Cd1 Ge1 N1 Sr2 [#11], ε_biax = -3% in the (001) plane, all other strains zero by vdW-DF2 => DOS within ~0.2 eV of EF 0.431 states/eV per atom
TiAu4 [I4/m] by WC (remark: doubtful: the average over energy may be far from the value at the Fermi level itself, and can even change the other way) => DOS within ~0.2 eV of EF 0.701 states/eV per atom